We ran r2SCAN+SOC on a Cd_Au center (14-fold site) in LaScAu4In2 (space group No. 166) (1 in every 16 substituted) and found that its substitution energy E_sub is 0.62 eV. When a Ni_Fe center in H2FePO5 (space group No. 15) (1 in every 4 substituted) is calculated with DFT-r2SCAN (remark: not the ground state; doubtful: the cell isn't fully relaxed), the substitution energy E_sub is 1.78 eV. We ran rVV10 on a Fe_Mo center (site 3 of 3) in WMo3Se4Te4 (space group No. 25) (1 in every 6 substituted) and found that its substitution energy E_sub is 1.49 eV. We ran DFT-PBEsol on Sb substituting for S in Ag2In2SSe3 (space group C2) (1 in 4) and found that its substitution energy E_sub is 1.60 eV.